First-principles data

crystal	symmetry	functional	theoretical least direct gap [eV]
tetragonal Bi₂OTeS	No. 129	HSE06	0.58
tetragonal VGdO₄	No. 88	HSE06	4.48